crystal  space group  system  functional  maximum distance from H to its first-shell neighbors [Å]
C18H12N4  P-1  +1.5% biaxial strain in the (001) plane  HSE06+D3  1.094